We ran r2SCAN+U on rhodium orthovanadate (RhVO4) in P2_1 (no spin) and found that its ΔEf is -1.7 eV per atom. When the (10-14) face of zinc manganese titanium oxide (ZnMnTi2O6) in R3 is calculated with r2SCAN+U, the surface energy per unit area is 1.3 J/m². When InZnPTe in R3m is calculated with r2SCANh, the ΔEf is -0.5 eV per atom. When Ba4PbBi2SnO12 in R3 is calculated with r2SCAN, from the optical spectrum, the ωp,intra is 1.58 eV. We ran Boltzmann equation in the hybrid HSE06 on lithium cobalt gallium oxide (LiCo4GaO8) in F-43m (temperature: 300) and found that its κl,avg (HSE06, T = 300 K) is 80.9 W/(m·K), its lowest principal lattice thermal conductivity (LTC) at 300 K from an HSE06 phonon BTE calculation is 80.95 W/(m·K), its max-to-min anisotropy ratio of the phonon thermal conductivity at 300 K from HSE06 BTE calculations is 1.00, its phonon ⟨Γ/ω⟩ at 300 K (HSE06, BTE) is 0.28 % and its relative weight of the Wigner coherence term in κ_lat at 300 K (BTE with the HSE06 hybrid functional) is 0.56 %. We ran perturbation theory (r2SCAN) on half-Heusler YNiBi in F-43m (temperature: 300, bands: hse06, carriers: holes, doping: 19) and found that its high-frequency dielectric constant used as input to AMSET is 19.6. When the (001) face of Sr3GeO in Pnma is calculated with r2SCAN+rVV10 (remark: perhaps lowered by a distortion), the surface energy per unit area is 0.8 J/m². We ran r2SCAN, intrinsic part, bands filled at 300 K on intermetallic LiRu2Ir2Pd in P4/mmm and found that its SHC for spin along the spin-current direction (r2SCAN) is 325 ħ/e S/cm and its spin Hall conductivity (r2SCAN) is 888 ħ/e S/cm. When Sc4BC4 in I4/mmm is calculated with r²SCAN, the ΔEf is -0.6 eV per atom. We ran r²SCAN on CaC2-type barium dioxide and found that its mass per unit volume is 5.65 g/cm^3, its E_compound − E_competing phases is -208 meV per atom and its cohesive energy is 4.66 eV per atom. Experiment gives it a density of 5.43 g/cm³ (tetragonal). We ran r²SCAN on the (001) face of DyCsSb2Te5 in Pnma and found that its surface energy per unit area is 0.1 J/m². When aluminum bismuth antimonide (Al2BiSb) in R3m is calculated with r2SCAN+rVV10, the mass per unit volume is 5.24 g/cm^3 and the cohesive energy is 3.31 eV per atom.